According to r²SCAN+D3(BJ), Na$_{3}$SI (#160) has a calculated direct band gap of 3.214 eV.
According to DFT-r2SCAN, HfSi$_{2}$GeO$_{8}$ (#2) has a density ρ of 6.521 g/cm^3, a mean distance to the closest neighbouring atom of 1.810 Å, an a-axis length of 4.413 Å, a lattice parameter b of 5.210 Å, a lattice parameter c of 5.210 Å and an average of the 6 shortest interatomic distances from the Hf site of 2.039 Å.
According to DFT-PBE, ScGaN2 (P4/mmm) (+1.6% uniaxial strain along [110]) has an average volume per atom of 10.9 Å^3/atom.
At the rVV10 level, ordered Sn$_{0.5}$Ge$_{0.5}$Se$_{0.5}$Te$_{0.5}$ (#6) shows an average volume per atom of 29.6 Å^3/atom.
According to MACE-MPA-0 (machine-learned potential), Ta$_{2}$Ga (#194) has a C44 of 50.05 GPa, a polycrystalline Poisson's ratio ν (Hill average) of 0.346, a polycrystalline P-wave velocity of 4.587 km s⁻¹, a speed of sound (shear waves, polycrystal) of 2.227 km s⁻¹ and an elastic Debye temperature θ$_{D}$ of 289.8 K.
According to PET-MAD-S 1.6 (machine-learned potential), InGaTe2 (I222) (+2.4% biaxial strain in the (001) plane) has a strain energy per atom of 4.894 meV per atom and a ⟨σ$_{∥}$⟩ (tension positive) of 1.023 GPa.
According to PET-OMat-S (machine-learned potential), ordered Cd$_{0.5}$Zn$_{0.5}$Se (#8) (-1.6% isotropic strain within the (001) plane) has an average volume per atom of 26.2 Å^3/atom.
At the rev-vdW-DF2 level, 1T-titanium diselenide (#164) (+2% equibiaxial strain in (0001), other strain components zero) (remark: doubtful: the average over energy may be far from the value at the Fermi level itself, and can even change the other way) shows an average DOS within approximately ±0.2 eV of the Fermi level of 0.341 states/eV per atom.
At the DFT-PBE level, ordered LiTa$_{0.5}$Nb$_{0.5}$O$_{3}$ (#148) (-1.5% isotropic strain within the (0001) plane) shows an average volume per atom of 10.6 Å^3/atom.
According to SevenNet-l3i5 (machine-learned potential), Y$_{3}$GaAl$_{4}$O$_{12}$ (#146) has a C44 of 83.33 GPa, a polycrystalline Poisson's ratio ν (Hill average) of 0.271, a polycrystalline P-wave velocity of 7.355 km s⁻¹, a speed of sound (shear waves, polycrystal) of 4.123 km s⁻¹ and an elastic Debye temperature θ$_{D}$ of 627.2 K.
According to PBE+U, RbCoSnF7 (Cmcm) has an E$_{f}$ of -2.74 eV/atom.
According to PBE+D3(BJ), MoNbS4 (P-6m2) (+1.2% biaxial strain in the (0001) plane) has a strain perpendicular to the (0001) plane of -0.262 %.